Calculated properties

La2RuIrP2O2 (P-4m2, #115), P_{Ir}^0, supercell of 32 atoms; DFT (r2SCAN); density of states within about 0.4 eV of the Fermi level: 0.179 states/eV per atom